Simulation summary

Boltzmann equation in r2SCAN+rVV10 run on As2CsPTh2 (space group #164), temperature: 300 finished: average lattice thermal conductivity at 300 K from the Boltzmann transport equation with r2SCAN = 2.92 W/(m·K), lattice thermal conductivity along the least conductive direction at 300 K (BTE, r2SCAN) = 1.77 W/(m·K), κL anisotropy (max/min) at 300 K from the r²SCAN phonon BTE = 1.98, mean fractional phonon linewidth at T = 300 K from r²SCAN Boltzmann transport calculations = 1.30 %, coherence fraction κC/(κP + κC) at 300 K from r2SCAN BTE calculations = 2.00 %